Computed values

Calculations on a N3≡Ga• dangling bond near the SiO₂/GaN polar-face interfaces (0.7 Å into the GaN from interface 1, the Ga face, (0001), of GaN against SiO2, total charge 0, reaction: among the atoms of Ga-H + HF, a step that breaks Ga-H and F-H and forms Ga-F, Ga-H and H-H) with HISS (remark: one path at one site in one model; an end point may not be fully relaxed; the path dips below its end; not checked against measurements) yield an energy of the final configuration relative to an isolated uncharged passivated centre and one HF molecule in vacuum of -0.44 eV. With HSE06, we obtain for a Ge dangling bond (backed by two Ge and one Si) near the interface of SiO2 on relaxed Si0.25Ge0.75(001) (0.5 Å into the Si0.25Ge0.75 from interface 2, total charge 0, reaction: Ge-H + HF → Ge-F + H2) (remark: one path at one site in one model; the products have a lower arrangement; not checked against measurements) an energy of the final configuration relative to an isolated uncharged passivated centre and one HF molecule in vacuum of 0.63 eV.